DFT results

Calculations on an In atom (bonded to 5 O at 2.07 to 2.32 Å) in amorphous InGaZnO4 generated with a cooling rate of 270 K/ps (defect-free, melt-quenched sample 6) with LAK on r2SCAN geometries (remark: such values missed their lab check, which had only other elements; a learned potential made the glass) yield a C_Q (e²qQ/h) of ¹¹⁵In of -279 MHz.